GFN1-xTB (tight binding) run on Al2In2GaP5 (Pm) finished: ΔE_mix vs. R3m In₄GaP₅ and R3m Al₄GaP₅ = -149.4 meV atom⁻¹